* CH2CH2OH on the Ru(0001) surface at a 2,3-dimethyl-1,3-butadiene precoverage of 1.3 molecules nm⁻², 1.59 nm² cell, dmbd: 2,3-dimethylbutadiene: r2SCAN+rVV10//rev-vdW-DF2 (remark: the same calculation in rev-vdW-DF2 missed its lab check on clean surfaces; the clean surface's cell may differ in width) change in adsorption energy from the clean surface (positive if weaker) 0.28 eV
* CH3CH2OH on Mo(110) with 4.5 preadsorbed N(CH3)2 per nm², 1.12 nm² cell: RPBE//rev-vdW-DF2 (remark: the same calculation in rev-vdW-DF2 missed its lab check on clean surfaces; the layer rearranges into a higher form than its reference, and a lower one may exist; it binds differently on the clean surface) change in adsorption energy from the clean surface (positive if weaker) 0.66 eV